DFT results

| crystal | case | theory | remark | E_des of the etch product [eV] |
|---|---|---|---|---|
| bare bixbyite In2O3(111) surface | reaction InCl3(NH3)* + 3 H* (on O) → In vacancy holding 3 H + InCl3(NH3)(g) at a top In atom (originally bonded to 5 O), simulation cell with a 1.78 nm² cross-section parallel to the surface | r2SCAN+rVV10 | not checked against measurements; a state may be metastable; the last uptake includes an O atom's return to its site | 2.99 |